Compound; Symmetry; Case; observed; Method; Remark; Result
MnCoNiGe; P2₁/m, #11; -; -; r²SCAN; -; bulk modulus K 155 GPa
Be₅Sb₂Te₄; I4₁/amd, #141; -; -; r²SCAN; -; average volume per atom 23.6 Å³/atom
PrIF2; R-3m; -; -; r²SCAN+rVV10; -; bulk modulus K 41 GPa
La₃CuSnS₇; P6₃, #173; -; -; derived from HSE06, and from the study of doping limits (r²SCAN, against HSE06's band edges); -; energy difference between the n-type and p-type doping limits 1.87 eV
Al₄SbSiTe₃; C2/m, #12; -; -; r²SCAN+D4; -; "shear modulus G 17 GPa; Young's modulus 42 GPa"
ordered In₀.₅Ga₀.₅Te; R3m, #160; (0001) slab; -; r²SCAN+rVV10; -; E_surf 0.12 J/m2
SrRhGa₄; Pmma, #51; -; -; r²SCAN; -; net spin moment 0.00 μ_B/atom
K₂Ca₂YCu₄Sn₄; R3̄m, #166; -; -; r²SCAN+rVV10; -; average volume per atom 27.9 Å³/atom
NiAu₇In; Cm, #8; -; -; r²SCAN; -; net spin moment 0.00 μ_B/atom
Sc₁₈Hf₄Zn₄₁; P1, #1; neutral Hf-site vacancy (V_Hf), μ_Hf at the Hf-rich limit; -; r²SCAN; -; formation energy 0.43 eV
LiSc₃Pd₂; Fd3̄m, #227; -; -; r²SCAN; -; ΔHf -0.59 eV per atom
Sn4TeS3; R3; -; -; HSE; -; calculated direct band gap 1.08 eV
Ac₃O₄; P3̄m1, #164; -; -; GGA-PBEsol; -; ΔHf -3.18 eV per atom
Sr₇Ga₂Sn₂₃O₃₂; P1, #1; -; -; HSE; -; ΔHf -1.59 eV per atom
NaCa₅GeAsO₂; Pmma, #51; -; -; r²SCAN; -; net spin moment 0.00 μ_B/atom
tetragonal ZrOS; P4/nmm; -; -; HSE; -; calculated band-gap energy 1.60 eV
Bi₅Ir₂O₁₂; C2/m, #12; -; -; r²SCAN; -; ΔHf -1.12 eV per atom
B2 MgAu; Pm3̄m, #221; -; -; r²SCAN; -; "ρ 10.50 g/cm³; energy above the convex hull of competing phases -52 meV/atom; cohesive energy per atom 3.18 eV per atom; DOS at EF 0.27 per eV per atom"
Sn₆As₄OS; Cm, #8; -; -; r²SCAN; -; net spin moment 0.00 μ_B/atom
NiP; Pbca, #61; (010) slab; -; r²SCAN; -; "energy of hydrogen adsorption with the regularized-restored SCAN (r²SCAN) functional -0.29 eV; r2SCAN Ead(CH₃) 0.05 eV; r2SCAN adsorption energy of H relative to that of CH₃ -0.34 eV"
TmAgS2; I41md; -; -; derived from a search for surface states (r²SCAN); "a learned potential puts a cut that couldn't be used 0.08 J/m² lower; 4f levels left out"; fraction of the bulk semilocal band gap retained at the surface 94 %
RhPdCu2ZnAl3; P4/nmm; (100) surface; -; r²SCAN; on (100), nearest to Rh; dissociative adsorption barrier of gas-phase H₂ (r2SCAN) 0.12 eV
Zr₇C₃Te₆; P3̄1m, #162; -; -; OFR2; -; average volume per atom 21.4 Å³/atom
Ag₆(TeO₆)(O₂); R3̄, #148; -; -; HSE; -; calculated band-gap energy 0.67 eV
Ca₃GaO; Imma, #74; -; -; r²SCAN; -; "ρ 3.15 g/cm³; cohesive energy per atom 3.90 eV per atom; DOS at EF 0.725 per eV per atom"
KY₂AuO₅; P4/mbm, #127; -; -; HSE; -; "calculated direct band gap 3.20 eV; calculated E_gap with SO coupling 3.13 eV"
TlCuZn₆Be₆S₁₄; R3, #146; -; -; an optimally tuned hybrid with spin-orbit coupling; -; calculated band-gap energy 2.65 eV
Pb₂Gd₂₂O₃₅; P2/m, #10; -; -; r²SCAN; -; average volume per atom 14.9 Å³/atom
Zr₄Ge₅As; Cmcm, #63; (010) slab; -; r²SCAN; -; E_surf 0.78 J/m2
CoSbSe; P2₁3, #198; -; CoSbSe (marcasite type, Pnnm): density = 7.68 g/cm³ (298 K, X-ray density); r²SCAN+rVV10; -; "ρ 8.06 g/cm³; energy above the convex hull of competing phases 20 meV/atom; cohesive energy per atom 3.80 eV per atom"
Ta2AuB; Cmcm; (010) surface; -; r²SCAN; -; H₂O adsorption energy ΔE_ads in the molecular state from r2SCAN -0.34 eV
Sc₃ZrN₄; Pm3̄m, #221; neutral N-site vacancy (V_N); -; r²SCAN; -; change in net spin moment caused by a single vacancy 0.00 μB